Calculated properties

Calculations on the second transition state for NH₃-assisted hydrolysis of the Ge–O bond in the GeO₂ cluster model Ge(OH)₃-OGe(OH)₃ in aqueous solution (3 further explicit waters, etchant at 1 mol/L, associative path; at this point: Ge-O breaks) with ωB97M-V/SMD//B3LYP-D4 yield a Wiberg bond order (WBO) of the germanium–oxygen bond to the leaving group of 0.16, an IAO charge on the central Ge atom of 1.74 e and a leaving-oxygen IAO charge of -0.99 e. Calculations on the second intermediate in the aqueous cleavage of the Ge-O bond of GeH(GeH3)2-OH (a cluster model of germanium) by HF2⁻ (3 further explicit waters, etchant at 1 mol/L, associative path; at this point: adduct) with ωB97M-V/SMD//B3LYP-D4 yield a Wiberg bond order (WBO) of the germanium–oxygen bond to the leaving group of 0.19, an IAO charge on the central Ge atom of 0.61 e, a leaving-oxygen IAO charge of -0.79 e and a Wiberg bond index of the newly formed Ge–F bond of 0.48.